## Ag8Mg16Ga7AlTe32 [I-42m]
HSEsol results
energy of formation: -0.69 eV per atom

## Cs2TiS3(311) [Cmcm]
r2SCAN+rVV10 results
surface energy: 0.32 J/m²

## CuZnS2 [I-42d]
DFT-r2SCAN results
density: 4.36 g/cm³
energy above competing phases: 66 meV/atom
cohesive energy: 3.39 eV/atom
states at Fermi level: 0.74 per eV per atom

## Zr2Zn3Ga [Fmmm]
DFT-r2SCAN results
energy of the cheapest swap of two unlike atoms: 0.03 eV

## Ba2Zn(PO4)2 [P2_1/c]
DFT-HSE06 results
calculated band gap: 6.39 eV

## BaAlBO4 [Cm]
HSE06 with spin-orbit coupling results
calculated band gap: 6.06 eV

## BaFe4O7 [P6_3/m]
DFT-r2SCAN results
net moment: 0.00 μB per atom

## NdCoSi [P4/nmm]
DFT-r2SCAN results
remark: 4f moments left out
largest atomic moment: 0.87 μB
magnetisation: 0.00 T
size of the spin polarisation at Fermi level: 0.00 %
lead of parallel spins over the best other order: -11 meV per magnetic atom